Within MACE-MPA-0 (machine-learned potential), Ga₂NP (space group Pmn2₁, no. 31) is found to have a bulk modulus of 65 GPa.